Calculated properties

DFT-PBEsol predicts that HfZr4Zn (P4/mmm) has a compression modulus of 102 GPa.